MgZrO3 (Cm), under biaxial strain of -2.4% in the (001) plane by rigid-ion Morse (force field) -> energy difference ΔE with respect to the unstrained lattice 12.21 meV per atom, mean in-plane stress σ∥ (positive = tensile) -6.831 GPa